First-principles data

## Ta2NbSe12I (P-421c)
HISS results
directionally averaged hole effective mass (harmonic mean): 0.946 m0